Simulation summary

Calculations on HgPSeS2 [P-1] with r2SCAN yield a hole mass in the heaviest direction of 5.76 mₑ, a holes' distance to the next band at their edge of 0.42 eV, an electrons' least distance to the next band, among the states near their edge of 0.44 eV, a holes' least distance to the next band, among the states near their edge of 0.34 eV, a hole mass in the lightest direction within the layers in r2SCAN of 0.34 mₑ and a ratio of the heaviest to the lightest hole mass within the layers in r2SCAN of 7.5.
Calculations on Hg2GeSe4 [Pc] with r²SCAN+rVV10 yield a hole mass in the heaviest direction of 1.54 mₑ, a holes' distance to the next band at their edge of 0.16 eV, an electrons' least distance to the next band, among the states near their edge of 0.70 eV and a holes' least distance to the next band, among the states near their edge of 0.07 eV.
With r2SCAN, we obtain for NiCr2S4 [C2/m] a hole mass in the heaviest direction of 3.80 mₑ, a holes' distance to the next band at their edge of 0.25 eV, an electrons' least distance to the next band, among the states near their edge of 0.27 eV and a holes' least distance to the next band, among the states near their edge of 0.10 eV.
With r²SCAN+rVV10, we obtain for CdCl2 [R-3m] a hole mass in the heaviest direction of 2.457 mₑ, a holes' distance to the next band at their edge of 0.09 eV and a mean hole mass within the layers of 2.46 mₑ.
Calculations on NaBiS2 [P4/nmm] with r²SCAN+rVV10 yield a hole mass in the heaviest direction of 2.28 mₑ, a holes' distance to the next band at their edge of 0.21 eV, an electrons' least distance to the next band, among the states near their edge of 0.00 eV, a holes' least distance to the next band, among the states near their edge of 0.00 eV and a mean electron mass within the layers of 0.13 mₑ.
Calculations on SbSeI [P3m1] with r²SCAN+rVV10 yield a hole mass in the heaviest direction of 0.95 mₑ, a holes' distance to the next band at their edge of 1.07 eV, an electrons' least distance to the next band, among the states near their edge of 0.52 eV, a holes' least distance to the next band, among the states near their edge of 0.93 eV and a mean mass of the heavier carrier of 0.99 mₑ.
With r²SCAN+rVV10, we obtain for spinel HgAl2Se4 a hole mass in the heaviest direction of 0.55 mₑ, a holes' distance to the next band at their edge of 0.46 eV, an electrons' least distance to the next band, among the states near their edge of 0.37 eV, a holes' least distance to the next band, among the states near their edge of 0.00 eV and a mean mass of the heavier carrier of 0.55 mₑ.
Calculations on gamma-MnS [P63mc] with r2SCAN yield a hole mass in the heaviest direction of 4.02 mₑ, a holes' distance to the next band at their edge of 0.10 eV, an electrons' least distance to the next band, among the states near their edge of 0.00 eV and a holes' least distance to the next band, among the states near their edge of 0.00 eV.
With r2SCAN, we obtain for cubic double perovskite Ba2YBiO6 a hole mass in the heaviest direction of 2.20 mₑ, a holes' distance to the next band at their edge of 0.00 eV, an electrons' least distance to the next band, among the states near their edge of 2.33 eV and a holes' least distance to the next band, among the states near their edge of 0.00 eV.
With r²SCAN+rVV10, we obtain for CdI2-type GeI2 [P-3m1] a hole mass in the heaviest direction of 1.24 mₑ, a holes' distance to the next band at their edge of 1.06 eV, an electrons' least distance to the next band, among the states near their edge of 0.39 eV, a holes' least distance to the next band, among the states near their edge of 0.88 eV and a mean electron mass within the layers of 0.25 mₑ.
With r2SCAN, we obtain for MgGeO3 ilmenite a hole mass in the heaviest direction of 4.85 mₑ, a holes' distance to the next band at their edge of 0.12 eV, an electrons' least distance to the next band, among the states near their edge of 2.90 eV and a holes' least distance to the next band, among the states near their edge of 0.01 eV.
Calculations on Bi2Mg2Te5 [P-3m1] with r²SCAN+rVV10 yield a hole mass in the heaviest direction of 0.55 mₑ, a density-of-states mass of the holes of 0.48 mₑ, a holes' distance to the next band at their edge of 0.64 eV and a holes' least distance to the next band, among the states near their edge of 0.48 eV.
Calculations on BaTeO3 [P-1] with r2SCAN yield a hole mass in the heaviest direction of 28.88 mₑ, a holes' distance to the next band at their edge of 0.12 eV, an electrons' least distance to the next band, among the states near their edge of 0.24 eV, a holes' least distance to the next band, among the states near their edge of 0.00 eV, a distance from the electrons' edge to the other spin's of 0.00 eV and a distance from the holes' edge to the other spin's of 0.00 eV.
Calculations on TlCuHfSe3 [Cmcm] with r2SCAN (remark: or more) yield a hole mass in the heaviest direction of 50 mₑ.
With r²SCAN+rVV10, we obtain for α-BiI a hole mass in the heaviest direction of 27.74 mₑ, a holes' distance to the next band at their edge of 0.11 eV, an electrons' least distance to the next band, among the states near their edge of 0.03 eV, a holes' least distance to the next band, among the states near their edge of 0.08 eV, a mean mass of the heavier carrier of 0.70 mₑ and a contrast between the electrons' and the holes' directions of 2.1.
With r²SCAN+rVV10, we obtain for AgFeSe2 [P-4m2] (remark: or more) a hole mass in the heaviest direction of 50 mₑ.